Simulation summary

Within HSE06 hybrid DFT, the O_N–S_N pair in c-BN (charge +1, spin 1/2, about Cs symmetry, nucleus: N with 4 B at 1.53 to 1.58 Å, 4.0 Å from the atom with the most spin) (remark: this charge is never the stable one) is found to have a principal component of A(¹⁴N) with the smallest absolute value of 10.8 MHz, an intermediate-magnitude principal value of the ¹⁴N hyperfine tensor of 10.8 MHz, a largest-magnitude principal component of the nitrogen-14 hyperfine interaction of 12.5 MHz and a core spin-polarisation contribution to the ¹⁴N Fermi contact term of -0.27 MHz. The N_O–Sr_Hf pair in monoclinic HfO2 (P21/c) (charge +2, spin 1/2, on the O site with 3 Hf at a mean 2.08 Å, about C1 symmetry, nucleus: N with 2 O at 1.34 to 1.38 Å, 3 Hf at 2.44 to 2.91 Å and 1 Sr at 2.99 Å, part of the defect and with the most spin) was studied in HSE06 hybrid DFT, where its principal component of A(¹⁴N) with the smallest absolute value equals 0.75 MHz, its intermediate-magnitude principal value of the ¹⁴N hyperfine tensor equals 2.68 MHz, its largest-magnitude principal component of the nitrogen-14 hyperfine interaction equals 131 MHz and its core spin-polarisation contribution to the ¹⁴N Fermi contact term equals -42.5 MHz. The B_Si–Hf_Si pair in beta-Si3N4 (P63/m) (charge 0, spin 1/2, about Cs symmetry, nucleus: N with 3 Si at 1.75 to 1.76 Å, 2.82 Å from the atom with the most spin, mean of 2 alike) was studied in HSE06 hybrid DFT, where its principal component of A(¹⁴N) with the smallest absolute value equals 1.74 MHz, its intermediate-magnitude principal value of the ¹⁴N hyperfine tensor equals 1.77 MHz, its largest-magnitude principal component of the nitrogen-14 hyperfine interaction equals 15.3 MHz and its core spin-polarisation contribution to the ¹⁴N Fermi contact term equals -4.36 MHz. The Ga_Al–N_O pair in theta-Al2O3 (C2/m) (charge 0, spin 1/2, on the Al site with 4 O at a mean 1.77 Å and the O site with 3 Al at a mean 1.79 Å, about C1 symmetry, nucleus: N with 2 Al at 1.82 to 1.90 Å and 1 Ga at 1.85 Å, part of the defect and with the most spin) was studied in HSE06 hybrid DFT, where its principal component of A(¹⁴N) with the smallest absolute value equals -13.3 MHz, its intermediate-magnitude principal value of the ¹⁴N hyperfine tensor equals -13.9 MHz, its largest-magnitude principal component of the nitrogen-14 hyperfine interaction equals 108 MHz and its core spin-polarisation contribution to the ¹⁴N Fermi contact term equals -40.1 MHz. The Li_Al–O_N pair in AlN (charge 0, spin 1/2, about Cs symmetry, nucleus: N with 4 Al at 1.89 to 1.91 Å, 2.89 Å from the atom with the most spin, mean of 2 alike) was studied in HSE06 hybrid DFT, where its principal component of A(¹⁴N) with the smallest absolute value equals 0.90 MHz, its intermediate-magnitude principal value of the ¹⁴N hyperfine tensor equals 0.94 MHz, its largest-magnitude principal component of the nitrogen-14 hyperfine interaction equals 8.50 MHz and its core spin-polarisation contribution to the ¹⁴N Fermi contact term equals -2.35 MHz. Within HSE06 hybrid DFT, the Al_C–N_C pair in cubic C (Fd-3m) (charge +1, spin 1/2, about Cs symmetry, nucleus: N with 3 C at 1.50 to 1.51 Å and 1 Al at 1.76 Å, part of the defect, 2.9 Å from the atom with the most spin) (remark: probably depends on the cell's size) is found to have a principal component of A(¹⁴N) with the smallest absolute value of -0.52 MHz, an intermediate-magnitude principal value of the ¹⁴N hyperfine tensor of -1.33 MHz, a largest-magnitude principal component of the nitrogen-14 hyperfine interaction of -1.46 MHz and a core spin-polarisation contribution to the ¹⁴N Fermi contact term of -0.21 MHz. The Hf_Si–N_O pair in alpha-quartz SiO2 (charge +2, spin 1/2, about C1 symmetry, nucleus: N with 1 O at 1.32 Å, 1 Si at 1.80 Å and 1 Hf at 2.15 Å, part of the defect and with the most spin) was studied in HSE06 hybrid DFT, where its principal component of A(¹⁴N) with the smallest absolute value equals -1.34 MHz, its intermediate-magnitude principal value of the ¹⁴N hyperfine tensor equals -2.87 MHz, its largest-magnitude principal component of the nitrogen-14 hyperfine interaction equals 93.0 MHz and its core spin-polarisation contribution to the ¹⁴N Fermi contact term equals -31.2 MHz. Within HSE06 hybrid DFT, the Mn_Ga–V_N pair in GaN (charge 0, spin 5/2, about Cs symmetry, nucleus: N with 4 Ga at 1.94 to 1.97 Å, 3.16 Å from the atom with the most spin) is found to have a principal component of A(¹⁴N) with the smallest absolute value of 1.25 MHz, an intermediate-magnitude principal value of the ¹⁴N hyperfine tensor of 1.26 MHz, a largest-magnitude principal component of the nitrogen-14 hyperfine interaction of 2.30 MHz and a core spin-polarisation contribution to the ¹⁴N Fermi contact term of -0.20 MHz. N on O's site next to N on O's site in MgO (Fm-3m) (charge +2, spin 1, about D2h symmetry, nucleus: N with 1 N at 1.30 Å and 4 Mg at 2.03 to 2.32 Å, part of the defect and with the most spin, mean of 2 alike) was studied in HSE06 hybrid DFT, where its principal component of A(¹⁴N) with the smallest absolute value equals -12.6 MHz, its intermediate-magnitude principal value of the ¹⁴N hyperfine tensor equals 22.0 MHz, its largest-magnitude principal component of the nitrogen-14 hyperfine interaction equals 22.4 MHz and its core spin-polarisation contribution to the ¹⁴N Fermi contact term equals -22.4 MHz.